Calculated properties

r²SCAN predicts that La₁₂MgIn₃(001) surface (P4/mmm) (terminated by 2 La over LaMg) has a work function of 2.87 eV.

r²SCAN gives the (110) surface of Ba4Y2Cu5FeO14 (Cmmm) (ending in O over O and YFe) a work function of 5.47 eV.

r²SCAN predicts that Sc₃GeS₂(011) surface (Immm) (terminated by Sc over Ge) has a work function of 3.14 eV.

r²SCAN predicts that the (0001) surface of NiPt2O6 (P-31m) (ending in 3 O over 2 Pt) has a work function of 7.77 eV.

r²SCAN predicts that Sc₅Te₃(0001) surface (P6₃/mcm) (terminated by half a plane of Sc over Sc₃Te₃) has a work function of 2.84 eV.

r²SCAN gives Sr₆ScRu₂O₁₂(110) surface (C2/m) (terminated by half a plane of O over Sr, O and ScO) a work function of 3.24 eV.

r²SCAN predicts that the (111) surface of Fe2MnGe (P4/mmm) (ending in Fe2MnGe over Fe2MnGe) has a work function of 4.45 eV.

r²SCAN gives Sc₅SiS₄(100) surface (I4/m) (terminated by half a plane of ScS over ScS and ScSi) a work function of 3.08 eV.

r²SCAN gives Cu₂MnSn(110) surface (Fm3̄m) (terminated by Cu₂MnSn over Cu₂MnSn) a work function of 4.49 eV.

r²SCAN gives Sc₅Si₃(0001) surface (P6₃/mcm) (terminated by 2 Sc over Sc₃Si₃) a work function of 2.38 eV.

r²SCAN gives NdAu₂Ge₂(103) surface (I4/mmm) (terminated by Au over Ge) a work function of 4.17 eV.

r²SCAN predicts that the (20-1) surface of FeGe2 (C2/m) (ending in Ge over Ge and Fe) has a work function of 4.70 eV.

r²SCAN predicts that YbPb(100) surface (P4/mmm) (terminated by half a plane of Yb over Pb) has a work function of 2.97 eV.

r²SCAN predicts that Fe₆Si(101̄1) surface (R3̄m) (terminated by half a plane of Fe over Fe and Si) has a work function of 4.02 eV.

r²SCAN predicts that Sr₂La₂MgRuO₈(012) surface (P1̄) (terminated by 2.5 O (out of 4 O) over Sr₂La₂MgRuO₄) has a work function of 4.43 eV.

r²SCAN predicts that Ta₃AlC₂(0001) surface (P6₃/mmc) (terminated by Al over Ta) has a work function of 4.18 eV.

r²SCAN gives GdV₂Al₂₀(111) surface (Fd3̄m) (terminated by half a plane of Gd over 3 Al) a work function of 4.15 eV.

r²SCAN gives the (100) surface of YIrAl (Pnma) (ending in Y over Al) a work function of 2.84 eV.

r²SCAN gives FeCoGa(110) surface (I4mm) (terminated by FeCoGa over FeCoGa) a work function of 4.74 eV.

r²SCAN gives CaBe₁₃(110) surface (Fm3̄c) (terminated by Be over 2 Be) a work function of 4.51 eV.

r²SCAN gives Ba₂Sr₃InAl₅(0001) surface (P6̄m2) (terminated by half a plane of SrIn over Ba) a work function of 2.80 eV.

r²SCAN predicts that Ni2In-type MnPtGa(101̄0) surface (terminated by 2 Mn over PtGa) has a work function of 3.84 eV.

r²SCAN gives the (111) surface of Zr6Rh7Al16 (Fm-3m) (ending in 3 Zr over 3 Al) a work function of 3.90 eV.

r²SCAN predicts that Ti₆AuGa(111) surface (Pm3̄) (terminated by half a plane of Au over 3 Ti) has a work function of 3.58 eV.

r²SCAN predicts that Mn₃NiIr₄(010) surface (Pmmm) (terminated by Mn₂Ir₂ over MnNiIr₂) has a work function of 4.91 eV.

r²SCAN predicts that CePdGa₃(110) surface (Cmcm) (terminated by Ga over 2 Ga) has a work function of 4.19 eV.

r²SCAN gives SrMgGa₃(101) surface (I4̄m2) (terminated by Mg over Ga) a work function of 3.79 eV.

r²SCAN predicts that YNiGaGe₂(001) surface (Cmmm) (terminated by NiGaGe over YGe) has a work function of 4.76 eV.

r²SCAN predicts that the (10-11) surface of Ca2Ni7 (R-3m) (ending in Ni over Ca) has a work function of 3.54 eV.

r²SCAN gives Ti₆O₂N(0001) surface (P3̄1m) (terminated by 3 Ti over N) a work function of 4.56 eV.

r²SCAN gives the (100) surface of Ho2Al (Pnma) (ending in Ho over Ho) a work function of 2.62 eV.

r²SCAN predicts that Ca₂Pd₂In(110) surface (C2/c) (terminated by half a plane of Ca over Pd) has a work function of 2.56 eV.